DFT results

| formula | symmetry | case | functional | remark | result |
|---|---|---|---|---|---|
| cubic Ti4ON3 | No. 221 | dilute Hf incorporated on the Ti sublattice (Hf_Ti) | r2SCAN | - | enthalpy of solution at saturation 1.47 eV; ΔV 5.3 Å³ per solute atom; binding energy E_b of the most strongly bound adjacent solute–vacancy pair 0.14 eV |
| tetragonal LaB2C2 | No. 127 | dilute O incorporated on the C sublattice (O_C) | r2SCAN | - | enthalpy of solution at saturation 3.43 eV; ΔV 2.1 Å³ per solute atom; binding energy E_b of the most strongly bound adjacent solute–vacancy pair 2.93 eV |
| tetragonal SRO (SrRuO3) | No. 140 | Y at infinite dilution | r2SCAN | it replaces Ru | enthalpy of solution at saturation 0.58 eV; ΔV 14.9 Å³ per solute atom |
| monoclinic V3Se4 | No. 12 | Cr at infinite dilution | r2SCAN | it replaces V | enthalpy of solution at saturation 0.15 eV; ΔV 1.8 Å³ per solute atom; impurity magnetic moment 2.8 Bohr magnetons |